- BaSrTi2O6 in I4mm, tetragonal, [100], [001] shear strain component = +1.8%: PET-OMat-S (machine-learned potential) (remark: doubtful: the cells may differ in a second way, such as a distortion that only some of them made, so their differences needn't come from the stated change) ΔE vs. the undeformed cell 0.049 meV/atom, shearing stress 1.133 GPa
- BaSrZr2O6 in Imm2, orthorhombic, uniaxially strained by +2.4% along [001], zero transverse strain: r2SCAN ΔE vs. the undeformed cell 7.148 meV/atom, applied uniaxial stress (σ > 0 for tension) 6.864 GPa